First-principles data

At the HISS level, cubic NaYOsH6 (F-43m, #216) (under an applied pressure of 8 GPa) shows a calculated band gap of 4.89 eV.
At the optB86b-vdW level, tetragonal MgAlGaSnAs4 (I-4, #82) shows a calculated band gap of 0.62 eV.
At the vdW-DF-cx level, beta-zirconium molybdate ([100] axis strained uniaxially by -1%) shows a calculated band gap of 2.87 eV.
At the SOGGA level, cubic Ca3AlO (Pm-3m, #221) ([110] axis strained uniaxially by -1%) shows a calculated band gap of 0.00 eV.